## ordered Sr0.5Ca0.5UO4 (P2/m)
r2SCAN meta-GGA results
bulk modulus: 150 GPa

## YFeAl2 (Cmcm), (170) surface plane
r2SCAN meta-GGA results
work function: 3.22 eV

## TaW3C3 (Pm-3m)
r2SCAN meta-GGA results
density: 15.78 g/cm³
energy above competing phases: 225 meV/atom
cohesive energy: 7.89 eV/atom
states at Fermi level: 0.38 per eV per atom

## NaLiAl3SbTe4 (Amm2)
r2SCAN+rVV10 results
volume: 30.1 Å³ per atom

## Ta3O7Br (Cmcm), (010) surface plane
r2SCAN meta-GGA results
surface energy: 0.03 J/m²

## Rb2GeBr4 (P2_1/m), (10-1) surface plane
r2SCAN meta-GGA results
remark: perhaps lowered by a distortion
surface energy: 0.09 J/m²

## Ba2HfO4 (I4/mmm)
r2SCAN meta-GGA results
hole self-trapping energy: 0.45 eV
depth of the self-trapped hole's level: 1.39 eV

## SnSb2Te4 (R-3m)
r2SCAN meta-GGA results
formation energy: -0.17 eV per atom
experiment: formation enthalpy -143.6 kJ/mol (298 K, EMF measurements)

## TaAsO4 (Pna2_1), As-site Zn
r2SCAN, against HSE06's band edges results
defect's donor level, below the conduction-band bottom: 3.63 eV
Zn's acceptor level above the valence-band top: 0.83 eV
defect's deepest level, from the nearer band edge: 0.83 eV

## Zr2N (I4_1/amd)
r2SCAN meta-GGA results
density: 6.62 g/cm³
cohesive energy: 6.76 eV/atom
states at Fermi level: 0.413 per eV per atom

## W3Ir2ZnC (Fd-3m), (111) surface plane, slab: large
learned potential, on a structure that it relaxed and DFT didn't results
adsorption energy of N by a learned potential, on a structure that it relaxed and DFT didn't: -1.37 eV
adsorption energy of O by a learned potential, on a structure that it relaxed and DFT didn't: -1.32 eV
adsorption energy of N less that of O by a learned potential, on a structure that it relaxed and DFT didn't: -0.05 eV

## magnesium oxide (I4/m)
r2SCAN+U results
formation energy: -2.83 eV per atom
experiment: MgO (fcc, Fm-3m): formation enthalpy -143.84 kcal/mol (298 K)